First-principles data

crystal; case; theory; remark; total ionization cross section at an incident electron energy of 8 eV [Å²]; total ionization cross section at an incident electron energy of 10 eV [Å²]; total ionization cross section at an incident electron energy of 12 eV [Å²]; total ionization cross section at an incident electron energy of 15 eV [Å²]; total ionization cross section at an incident electron energy of 20 eV [Å²]; total ionization cross section at an incident electron energy of 30 eV [Å²]
gaseous NbI3; name: niobium triiodide; binary-encounter-Bethe (BEB) theory on G0W0 levels//ωB97X-D3(BJ); not checked against measurements; 0.0239; 0.430; 2.78; 7.40; 12.9; 19.0
gaseous Zn(NHMe); name: (methylamido)zinc; binary-encounter-Bethe (BEB) theory on G0W0 levels//ωB97X-D3(BJ); not checked against measurements; 0.0217; 0.527; 1.11; 2.09; 3.90; 6.47
gaseous Zr(SH); name: (sulfanyl)zirconium; binary-encounter-Bethe (BEB) theory on Hartree-Fock orbitals with an ωB97M-V threshold; "not checked against measurements; a ground state's spin is unsure"; 1.03; 2.33; 3.94; 6.01; 8.51; 10.9
gaseous Fe(CO)4(PMe3); name: tetracarbonyl(trimethylphosphine)iron; binary-encounter-Bethe (BEB) theory on G0W0 levels//ωB97X-D3(BJ); not checked against measurements; 0.104; 0.688; 1.46; 3.08; 8.70; 17.8